Relaxed structures from a DFT study of the Se vacancy at the Zn core of the 30° Shockley partial in ZnSe (F-43m)

They can include metastable forms and reference structures, such as a clean host or a free molecule. Learned potentials proposed many of the starting structures, and made any amorphous part.

The defect in the dipole's cell (Se287Zn288, charge -1, net moment 1 μB), relaxed in r2SCAN:
575
Lattice="21.4935 -19.6491 0.9503 20.2659 19.6491 -1.1305 0 0 16.0278" pbc="T T T"
Zn 13.318 10.211 -0.475
Zn 27.251 10.249 -0.508
Se 13.323 12.702 -0.51
Se 27.238 12.681 -0.478
Se 15.695 6.118 -0.391
Zn 18.01 6.93 -0.353
Zn 24.982 6.961 -0.399
Se 17.987 9.391 -0.395
Se 24.946 9.405 -0.424
Zn 20.306 10.209 -0.382
Se 20.307 12.664 -0.368
Zn 15.662 13.49 -0.404
Zn 22.629 13.494 -0.389
Zn 22.757 3.68 -0.257
Se 22.68 6.13 -0.345
Se 22.653 15.943 -0.324
Zn 18.046 16.773 -0.298
Zn 33.648 0.597 -0.158
Zn 20.642 0.411 -0.082
Se 25.347 -0.404 -0.037
Zn 13.699 0.39 -0.037
Zn 27.655 0.414 -0.022
Se 16.172 -3.681 0.145
Zn 18.462 -2.856 0.081
Zn 25.448 -2.856 0.114
Se 30.125 -3.678 0.192
Se 13.923 -6.953 0.335
Zn 30.146 -6.182 0.293
Zn 11.545 -2.862 0.288
Zn 32.488 -3.384 0.404
Zn 9.29 -6.146 0.546
Se 9.27 -3.73 0.614
Se 37.189 -3.687 0.6
Zn 4.716 -2.861 0.748
Se 39.603 -0.417 0.786
Zn 37.304 0.407 0.804
Se 4.788 -0.41 0.855
Zn 2.52 0.42 0.947
Zn 31.376 0.613 0.931
Zn 9.383 0.277 1.046
Se 37.589 2.858 1.092
Zn 5.119 3.668 1.194
Zn 33.052 3.936 1.281
Se 33.066 6.326 1.316
Se 9.819 2.759 1.364
Zn 7.518 6.89 1.393
Se 30.825 2.967 1.49
Se 12.169 6.046 1.525
Zn 28.434 7.022 1.493
Se 14.485 9.38 1.536
Se 28.416 9.45 1.491
Zn 26.088 13.5 1.542
Zn 12.177 3.534 1.585
Se 26.151 6.148 1.605
Zn 14.481 6.896 1.594
Se 21.471 9.395 1.622
Zn 16.808 10.197 1.6
Zn 23.784 10.22 1.588
Se 16.82 12.666 1.599
Se 23.772 12.665 1.608
Zn 19.15 13.482 1.635
Se 16.969 2.857 1.72
Zn 19.271 3.671 1.746
Zn 26.217 3.705 1.667
Se 19.197 6.127 1.659
Zn 21.506 6.943 1.656
Se 19.185 15.941 1.698
Zn 21.519 16.775 1.69
Se 23.936 2.86 1.756
Se 21.829 -0.407 1.936
Se 29.11 -0.326 1.897
Zn 17.163 0.405 1.914
Zn 24.122 0.413 1.923
Se 14.892 -0.418 1.969
Se 24.247 -16.774 2.11
Zn 19.636 -15.941 2.145
Se 19.646 -3.668 2.093
Se 26.686 -3.643 2.126
Zn 14.978 -2.862 2.137
Zn 21.949 -2.858 2.078
Se 19.705 -13.487 2.22
Se 26.659 -13.511 2.222
Zn 22.028 -12.668 2.194
Se 22.048 -10.208 2.212
Zn 24.37 -9.397 2.223
Se 17.395 -6.927 2.231
Se 24.37 -6.93 2.183
Zn 19.7 -6.116 2.178
Zn 26.69 -6.119 2.224
Zn 28.994 -2.774 2.181
Zn 15.135 -12.601 2.32
Se 29.017 -10.268 2.305
Se 15.114 -10.172 2.343
Zn 17.425 -9.368 2.257
Se 31.344 -6.958 2.318
Zn 12.75 -6.127 2.341
Se 12.707 -3.707 2.287
Zn 31.336 -9.45 2.383
Zn 10.462 -9.38 2.496
Se 10.446 -6.956 2.537
Zn 33.673 -6.157 2.458
Se 33.692 -3.634 2.466
Zn 8.128 -2.828 2.629
Zn 36.074 -2.831 2.599
Zn 33.824 0.597 2.629
Se 5.822 -3.718 2.736
Se 36.103 -0.376 2.803
Zn 40.812 0.421 2.794
Se 1.339 -0.414 2.936
Zn 6.004 0.36 2.868
Se 8.217 -0.468 2.975
Zn 36.477 3.744 3.091
Se 6.26 2.834 3.198
Se 34.155 2.973 3.229
Zn 31.898 7.062 3.344
Zn 8.662 3.498 3.381
Se 8.672 6.028 3.4
Se 11.002 9.365 3.448
Zn 29.625 3.771 3.486
Se 29.609 6.199 3.476
Zn 10.989 6.871 3.505
Zn 13.319 10.19 3.531
Zn 27.253 10.244 3.512
Se 13.338 12.674 3.51
Se 27.238 12.676 3.535
Se 13.44 2.802 3.628
Se 15.691 6.113 3.609
Zn 24.983 6.96 3.613
Se 17.983 9.392 3.608
Se 24.946 9.403 3.588
Zn 20.302 10.21 3.624
Se 20.302 12.666 3.637
Zn 15.669 13.486 3.601
Zn 22.625 13.494 3.618
Se 27.387 2.863 3.676
Zn 15.736 3.644 3.695
Zn 22.76 3.681 3.748
Se 22.681 6.131 3.665
Zn 18.006 6.929 3.651
Se 22.648 15.944 3.684
Zn 18.044 16.77 3.708
Zn 27.664 0.428 3.817
Se 20.464 2.86 3.764
Se 11.443 -0.507 3.861
Se 18.35 -0.406 3.936
Se 25.361 -0.41 3.914
Zn 20.639 0.411 3.923
Zn 13.655 0.325 3.975
Se 20.766 -16.777 4.137
Zn 23.102 -15.953 4.116
Se 16.163 -3.674 4.149
Se 23.147 -3.669 4.09
Zn 18.455 -2.854 4.085
Zn 25.46 -2.865 4.106
Se 23.172 -13.492 4.193
Zn 25.505 -12.688 4.219
Zn 18.572 -12.65 4.232
Se 25.529 -10.219 4.23
Zn 20.891 -9.389 4.216
Se 20.874 -6.935 4.183
Se 27.863 -6.945 4.238
Zn 16.216 -6.113 4.236
Zn 23.187 -6.127 4.179
Se 30.196 -3.634 4.209
Se 16.256 -13.463 4.304
Se 18.577 -10.202 4.254
Zn 27.858 -9.424 4.29
Se 13.917 -6.944 4.341
Zn 30.182 -6.127 4.308
Zn 11.561 -2.841 4.329
Zn 13.942 -9.374 4.357
Se 11.623 -10.167 4.496
Zn 32.512 -2.858 4.506
Zn 9.286 -6.133 4.563
Se 9.268 -3.723 4.615
Se 37.193 -3.694 4.604
Se 32.773 -0.378 4.687
Zn 4.712 -2.862 4.759
Se 39.64 -0.418 4.785
Zn 37.357 0.435 4.817
Se 4.784 -0.411 4.877
Zn 2.515 0.419 4.957
Se 37.576 2.876 5.081
Zn 5.104 3.67 5.187
Zn 33.079 3.82 5.264
Se 33.064 6.236 5.317
Zn 30.77 0.653 5.403
Se 9.898 2.764 5.438
Zn 7.509 6.903 5.368
Se 30.773 3.018 5.522
Se 12.187 6.086 5.529
Zn 28.45 6.976 5.511
Se 14.494 9.382 5.544
Se 28.419 9.413 5.501
Zn 26.09 13.506 5.548
Zn 12.208 3.602 5.583
Se 26.156 6.131 5.611
Zn 14.502 6.907 5.6
Se 21.468 9.397 5.629
Zn 16.813 10.2 5.607
Zn 23.782 10.223 5.596
Se 16.821 12.667 5.609
Se 23.772 12.67 5.616
Zn 19.148 13.484 5.644
Se 16.964 2.857 5.723
Zn 26.222 3.687 5.684
Se 19.193 6.128 5.666
Zn 21.503 6.944 5.664
Se 19.179 15.942 5.709
Zn 21.512 16.774 5.699
Zn 10.272 0.277 5.772
Se 23.94 2.849 5.758
Zn 19.267 3.671 5.752
Se 21.842 -0.411 5.93
Se 28.739 -0.426 5.936
Zn 17.164 0.405 5.927
Zn 24.145 0.403 5.907
Se 14.894 -0.424 5.987
Se 24.237 -16.775 6.118
Zn 19.633 -15.944 6.148
Se 19.641 -3.673 6.094
Se 26.649 -3.681 6.136
Zn 21.943 -2.862 6.076
Se 19.704 -13.491 6.226
Se 26.654 -13.509 6.223
Zn 22.027 -12.674 6.202
Se 22.044 -10.216 6.22
Zn 24.366 -9.41 6.231
Se 17.388 -6.938 6.234
Se 24.357 -6.947 6.191
Zn 19.694 -6.123 6.181
Zn 26.677 -6.149 6.233
Zn 14.986 -2.864 6.157
Zn 28.977 -2.898 6.191
Zn 15.12 -12.631 6.321
Se 29.014 -10.262 6.301
Se 15.105 -10.197 6.347
Zn 17.415 -9.381 6.261
Se 31.345 -6.963 6.327
Se 12.717 -3.725 6.306
Zn 31.335 -9.451 6.388
Zn 12.75 -6.146 6.36
Zn 10.455 -9.388 6.52
Se 10.443 -6.965 6.547
Zn 33.672 -6.167 6.465
Se 33.719 -3.692 6.48
Zn 36.062 -2.881 6.627
Se 5.832 -3.706 6.746
Zn 8.156 -2.861 6.65
Se 36.222 -0.421 6.819
Zn 40.816 0.418 6.812
Zn 33.976 0.489 6.762
Se 1.338 -0.416 6.947
Se 8.203 -0.44 6.904
Zn 5.963 0.43 6.879
Zn 36.46 3.719 7.101
Se 6.266 2.873 7.197
Se 34.151 2.896 7.23
Zn 8.666 3.613 7.368
Se 8.662 6.094 7.393
Zn 31.908 7.01 7.352
Se 29.613 6.159 7.512
Zn 10.998 6.876 7.518
Se 11.004 9.365 7.455
Zn 13.323 10.18 7.543
Zn 27.252 10.235 7.511
Se 13.341 12.654 7.52
Se 27.236 12.669 7.538
Se 13.451 2.829 7.634
Zn 29.625 3.723 7.605
Se 15.694 6.116 7.621
Zn 24.985 6.95 7.619
Se 17.981 9.395 7.619
Se 24.945 9.395 7.591
Zn 20.3 10.212 7.633
Se 20.297 12.669 7.648
Zn 15.667 13.472 7.618
Zn 22.62 13.496 7.627
Se 27.367 2.862 7.712
Zn 15.757 3.651 7.709
Se 22.682 6.122 7.668
Zn 18.007 6.932 7.662
Se 22.641 15.946 7.694
Zn 18.045 16.761 7.728
Se 20.465 2.854 7.768
Zn 22.763 3.671 7.756
Se 11.449 -0.463 7.941
Se 18.361 -0.411 7.939
Se 25.291 -0.429 7.949
Zn 20.652 0.405 7.924
Zn 27.566 0.438 7.944
Zn 13.697 0.387 7.978
Se 20.756 -16.779 8.146
Zn 23.094 -15.958 8.128
Se 23.117 -3.685 8.094
Zn 18.459 -2.86 8.092
Zn 25.427 -2.884 8.113
Se 23.17 -13.498 8.202
Zn 18.56 -12.665 8.238
Zn 25.507 -12.698 8.229
Se 25.527 -10.229 8.239
Zn 20.879 -9.401 8.222
Se 27.861 -6.962 8.245
Se 20.858 -6.948 8.189
Zn 16.214 -6.128 8.242
Zn 23.17 -6.142 8.183
Se 16.17 -3.688 8.159
Se 30.207 -3.638 8.224
Se 16.245 -13.487 8.31
Se 18.564 -10.216 8.26
Zn 27.859 -9.442 8.301
Zn 30.179 -6.125 8.313
Zn 11.542 -2.865 8.305
Zn 13.938 -9.399 8.366
Se 13.918 -6.968 8.352
Se 11.625 -10.21 8.502
Zn 32.57 -2.861 8.487
Zn 9.286 -6.15 8.569
Se 9.268 -3.733 8.632
Se 37.2 -3.713 8.635
Se 32.778 -0.414 8.693
Zn 4.706 -2.86 8.764
Se 39.66 -0.427 8.814
Se 4.774 -0.409 8.874
Zn 37.381 0.419 8.862
Zn 2.501 0.416 8.974
Zn 9.38 0.275 9.062
Se 37.567 2.864 9.097
Zn 5.109 3.661 9.21
Zn 33.051 3.74 9.298
Se 33.065 6.171 9.325
Se 9.816 2.756 9.378
Zn 7.511 6.88 9.405
Se 12.167 6.04 9.538
Zn 28.444 6.986 9.519
Se 28.417 9.42 9.504
Se 30.79 2.854 9.586
Zn 12.175 3.53 9.598
Se 26.152 6.133 9.624
Zn 14.481 6.884 9.611
Se 14.488 9.363 9.558
Se 21.467 9.39 9.633
Zn 16.805 10.195 9.621
Zn 23.78 10.216 9.599
Se 16.817 12.665 9.632
Se 23.767 12.661 9.619
Zn 26.082 13.499 9.551
Se 16.971 2.852 9.734
Zn 26.211 3.689 9.724
Se 19.195 6.122 9.671
Zn 21.505 6.937 9.669
Zn 19.144 13.484 9.658
Se 19.174 15.944 9.734
Zn 21.509 16.775 9.714
Se 23.931 2.845 9.775
Zn 19.273 3.665 9.759
Zn 17.167 0.4 9.926
Se 14.894 -0.424 9.982
Se 21.823 -0.419 9.952
Se 28.72 -0.443 9.969
Zn 24.12 0.398 9.95
Se 24.234 -16.779 10.129
Se 19.633 -3.681 10.105
Se 26.606 -3.705 10.135
Zn 21.935 -2.87 10.089
Zn 30.949 0.437 10.086
Zn 19.622 -15.954 10.161
Se 19.695 -13.5 10.233
Se 26.652 -13.519 10.237
Zn 22.018 -12.683 10.207
Se 22.033 -10.225 10.225
Zn 24.354 -9.422 10.234
Se 24.339 -6.961 10.195
Se 17.382 -6.95 10.245
Zn 26.658 -6.168 10.228
Zn 19.686 -6.131 10.19
Zn 14.977 -2.868 10.151
Zn 28.918 -2.903 10.169
Zn 15.11 -12.659 10.331
Se 29.01 -10.281 10.318
Zn 17.406 -9.394 10.27
Se 31.336 -6.982 10.331
Se 12.706 -3.716 10.301
Se 15.099 -10.221 10.357
Zn 31.329 -9.463 10.392
Zn 12.747 -6.137 10.356
Zn 10.46 -9.399 10.521
Zn 33.664 -6.192 10.465
Se 33.713 -3.727 10.488
Se 10.445 -6.973 10.554
Zn 8.124 -2.828 10.642
Se 5.818 -3.719 10.748
Zn 36.051 -2.91 10.651
Zn 34.009 0.433 10.789
Se 36.232 -0.451 10.867
Zn 5.998 0.358 10.882
Zn 40.781 0.409 10.864
Se 8.212 -0.468 10.99
Se 1.318 -0.414 10.973
Zn 36.457 3.712 11.123
Se 6.256 2.831 11.212
Se 34.169 2.854 11.266
Zn 31.915 6.994 11.347
Zn 8.66 3.494 11.394
Se 8.669 6.022 11.413
Se 29.611 6.173 11.51
Zn 10.986 6.864 11.518
Se 10.999 9.355 11.46
Zn 27.247 10.243 11.512
Se 13.344 12.65 11.524
Se 27.236 12.675 11.54
Se 13.441 2.799 11.641
Zn 29.637 3.739 11.561
Se 15.691 6.109 11.627
Zn 24.981 6.954 11.628
Se 17.984 9.387 11.625
Se 24.943 9.399 11.597
Zn 13.32 10.171 11.552
Zn 20.303 10.206 11.637
Zn 15.664 13.487 11.638
Zn 22.625 13.492 11.632
Se 27.381 2.852 11.726
Zn 15.737 3.639 11.71
Se 22.679 6.123 11.677
Zn 18.006 6.924 11.665
Se 20.304 12.662 11.653
Se 22.65 15.942 11.699
Zn 18.026 16.776 11.745
Se 20.463 2.853 11.78
Zn 22.761 3.672 11.771
Se 11.443 -0.509 11.871
Zn 20.642 0.404 11.943
Se 18.351 -0.412 11.951
Se 25.306 -0.426 11.98
Zn 13.656 0.323 11.987
Zn 27.599 0.415 11.984
Zn 23.084 -15.965 12.136
Se 23.118 -3.686 12.107
Zn 18.453 -2.861 12.101
Zn 25.427 -2.88 12.127
Se 20.742 -16.786 12.163
Se 23.159 -13.504 12.209
Zn 18.559 -12.668 12.246
Zn 25.494 -12.705 12.235
Se 25.512 -10.239 12.244
Zn 20.877 -9.403 12.23
Se 27.829 -6.983 12.248
Se 20.857 -6.95 12.197
Zn 16.211 -6.125 12.249
Zn 23.169 -6.142 12.191
Se 16.161 -3.683 12.163
Se 30.104 -3.712 12.205
Se 32.187 -0.392 12.211
Se 16.246 -13.493 12.322
Se 18.563 -10.219 12.268
Zn 27.841 -9.454 12.303
Zn 30.146 -6.181 12.312
Zn 11.561 -2.843 12.34
Zn 32.393 -2.837 12.34
Zn 13.937 -9.396 12.367
Se 13.914 -6.963 12.353
Se 11.629 -10.221 12.502
Zn 9.283 -6.133 12.571
Se 9.268 -3.723 12.625
Se 37.177 -3.692 12.681
Zn 4.713 -2.862 12.772
Se 4.782 -0.412 12.894
Se 39.56 -0.411 12.861
Zn 2.513 0.416 12.979
Zn 37.243 0.439 12.965
Se 37.55 2.874 13.137
Zn 5.103 3.667 13.201
Zn 33.053 3.739 13.303
Se 33.077 6.179 13.331
Zn 7.508 6.897 13.382
Se 9.9 2.765 13.451
Se 12.187 6.087 13.544
Zn 28.434 7.004 13.508
Se 28.414 9.436 13.504
Se 30.78 2.942 13.581
Zn 12.21 3.603 13.596
Se 26.151 6.135 13.628
Zn 14.502 6.907 13.618
Se 14.495 9.383 13.569
Se 21.47 9.394 13.641
Zn 16.816 10.196 13.624
Zn 23.783 10.223 13.606
Se 16.827 12.663 13.634
Se 23.776 12.669 13.626
Zn 26.093 13.507 13.557
Se 16.964 2.855 13.738
Zn 26.227 3.688 13.727
Se 19.193 6.125 13.678
Zn 21.503 6.941 13.676
Zn 19.154 13.481 13.66
Se 19.187 15.939 13.726
Zn 21.519 16.774 13.714
Zn 10.277 0.278 13.783
Se 23.94 2.852 13.785
Zn 19.266 3.668 13.765
Zn 17.163 0.404 13.939
Se 14.893 -0.425 13.999
Se 21.834 -0.412 13.964
Se 28.833 -0.389 14.014
Zn 24.133 0.406 13.969
Se 24.236 -16.777 14.133
Se 19.639 -3.676 14.113
Zn 21.942 -2.864 14.101
Zn 19.616 -15.953 14.178
Se 19.694 -13.498 14.244
Se 26.651 -13.513 14.238
Zn 22.018 -12.68 14.217
Se 22.036 -10.221 14.233
Zn 24.357 -9.416 14.243
Se 24.345 -6.953 14.204
Se 17.386 -6.943 14.249
Zn 26.663 -6.152 14.236
Zn 19.692 -6.125 14.198
Se 26.626 -3.684 14.152
Zn 14.987 -2.865 14.169
Zn 28.928 -2.841 14.151
Zn 31.117 0.574 14.192
Zn 15.113 -12.644 14.335
Se 29.012 -10.269 14.316
Zn 17.411 -9.387 14.276
Se 31.337 -6.973 14.336
Se 12.718 -3.725 14.317
Se 15.103 -10.208 14.361
Zn 31.335 -9.462 14.399
Zn 12.751 -6.146 14.367
Zn 33.66 -6.15 14.429
Se 33.662 -3.633 14.381
Zn 10.459 -9.39 14.51
Se 10.445 -6.966 14.55
Zn 8.159 -2.859 14.66
Zn 36.009 -2.8 14.669
Se 5.837 -3.706 14.756
Zn 40.806 0.415 14.836
Se 8.209 -0.439 14.914
Se 35.857 -0.347 14.932
Zn 5.971 0.433 14.889
Se 1.33 -0.416 14.967
Se 6.272 2.876 15.209
Zn 36.468 3.746 15.164
Se 34.147 2.963 15.344
Zn 31.91 7.043 15.325
Zn 8.672 3.616 15.382
Se 8.667 6.098 15.408
Se 29.605 6.236 15.509
Zn 11.002 6.883 15.533
Se 11.006 9.375 15.472
Se 13.452 2.832 15.648
Zn 29.642 3.82 15.561
Se 27.405 2.863 15.729
Zn 15.757 3.653 15.724
Se 20.461 2.859 15.784
Se 11.452 -0.46 15.953
Se 18.355 -0.408 15.956
Zn 23.098 -15.955 16.142
Se 23.138 -3.671 16.116
Se 20.762 -16.781 16.164
Se 23.169 -13.495 16.215
Zn 25.505 -12.698 16.243
Zn 20.886 -9.391 16.237
Se 20.869 -6.937 16.205
Zn 23.181 -6.128 16.202
Se 16.249 -13.463 16.334
Zn 18.566 -12.652 16.255
Se 18.572 -10.204 16.275
Se 25.521 -10.23 16.252
Zn 27.852 -9.454 16.314
Se 27.836 -6.973 16.257
Zn 16.219 -6.12 16.256
Zn 13.944 -9.382 16.373
Se 11.629 -10.18 16.5
